DFT results

r²SCAN gives La₂CuAlSe₅ (space group #36) a conduction-band effective mass of 0.91 m₀. r²SCAN gives Y₂CoGa (space group #11) a mean Bader charge on yttrium atoms of 1.47 e, a mean Bader charge on cobalt atoms of -1.54 e and a mean Bader charge on gallium atoms of -1.41 e.